* adsorbed Al(CH<sub>3</sub>)F<sub>2</sub> on Al/Co-terminated CoAl(110): optB88-vdW//rev-vdW-DF2 (remark: the same calculation in rev-vdW-DF2 missed its lab check on binding energies; some starts fell apart, so it may be short-lived) adsorption free energy in the harmonic approximation at 200 °C and 10 Pa -0.40 eV, adsorption free energy in the harmonic approximation at 300 °C and 10 Pa -0.14 eV, adsorption free energy in the harmonic approximation at 400 °C and 10 Pa 0.13 eV
* amorphous InGaZnO4, O atom (of a hydroxyl; neighbours Ga at 1.94 Å (which has 5 O), Zn at 2.25 Å (5 O), In at 2.39 Å (5 O); H at 0.969 Å; 0.97 Å from the defect) at an O vacancy holding two H (charge +2; as one H on metal and a hydroxyl; the missing O was bonded to 3 In and 1 Zn; nearest metals In at 2.0 Å, In at 2.3 Å, In at 2.4 Å, Zn at 2.4 Å and Zn at 3.0 Å): r2SCAN (remark: such values missed their lab check; a learned potential made the glass) ¹⁷O quadrupole coupling constant (C_Q) -6.53 MHz, electric field gradient asymmetry parameter 0.79
* β-Si<sub>3</sub>N<sub>4</sub>, Pt<sub>i</sub>, spin state with total moment 0 μB for defect charge 0 and 1 μB for defect charge -1: DD-r²SCAN (remark: one charge is never the lowest (negative U); such values missed their lab check) emission bandwidth at 0 K for electron capture by a center of charge 0 0.63 eV, luminescence band width at 0 K for capture of a hole by the defect with charge -1 0.61 eV
* a free-standing (110) film of 8 cation layers cut from polar orthorhombic (Pca21) ZrO2, polar axis c, with 3 × (O replaced by NH) on each face per 37 Å² cell: r²SCAN on r²SCAN+rVV10 geometries (remark: not checked against measurements; sensitive to the arrangement of H) absolute electrostatic potential energy difference between the vacuum regions on either side of the slab 0.47 eV